[DFT-PBEsol] TiO2:La (rutile, 2 La_Ti + 1 V_O in 8 f.u.), lowest-energy config. found, film: (110), biaxial strain: +2%, SG P1, axes: ideal rutile with a ≤ b, single domain, const. strain, T = 0 K (remark: the same calculation in r2SCAN+rVV10 missed its lab check; the rutile cell is partly reconstructed; for one orientation of the dopants; undoped rutile TiO2 comes out much too soft): secant permittivity along the film normal between ±1 MV/cm = 14.0, through-thickness polarization induced by a 1 MV/cm field = 1.15 μC/cm2, stored energy density U (E = 1 MV/cm, out of plane) = 0.57 J/cm³
[r2SCAN+rVV10 with PBEsol's Born charges and ε∞] anatase TiO2 with 2 B for Ti and 1 O vacancy in 8 formula units, lowest arrangement found, stress-free, space group P1, the ideal anatase cell's axes a ≤ b, single domain at 0 K and fixed strain (remark: this method missed its lab check; the anatase cell is probably only metastable): a-axis relative permittivity between −1 and +1 MV/cm = 37.6, ΔP_a at E = 1 MV/cm (stiffer polarity) = 3.17 μC/cm2, energy-storage density W at E = 1 MV/cm (E ∥ a, stiffer sense) = 1.56 J/cm³, induced polarization P_ind (1 MV/cm, E ∥ a, softer sense) = 3.31 μC/cm2, dielectric energy density under 1 MV/cm applied in the more polarizable sense along a = 1.65 J/cm³